Calculated properties

With r2SCAN meta-GGA, we obtain for V_Si (q = 0) in Ru2LaSi2 (I4/mmm) (Si-rich conditions) a formation enthalpy of 4.73 eV.